DFT results

| formula | case | theory | remark | result |
|---|---|---|---|---|
| non-crystalline In–Ga–Zn oxide with [In]:[Ga]:[Zn] = 1:4:1 | 12 Zn atoms, defect-free, quenched sample 4 | HSE06 on r2SCAN geometries | such values missed their lab check; a learned potential made the glass | mean size of the quadrupole coupling C_Q of ⁶⁷Zn (over all) 26.8 MHz; mean size of the quadrupole coupling C_Q of ⁶⁷Zn (over the 8 bonded to 4 O) 26.1 MHz; mean size of the quadrupole coupling C_Q of ⁶⁷Zn (over the 3 bonded to 5 O) 21.3 MHz |
| non-crystalline In–Ga–Zn oxide with [In]:[Ga]:[Zn] = 1:2:1 | 18 Zn atoms, defect-free, quenched sample 7 | r2SCAN | such values missed their lab check; a learned potential made the glass | mean size of the quadrupole coupling C_Q of ⁶⁷Zn (over all) 21.7 MHz; mean size of the quadrupole coupling C_Q of ⁶⁷Zn (over the 15 bonded to 4 O) 21.7 MHz |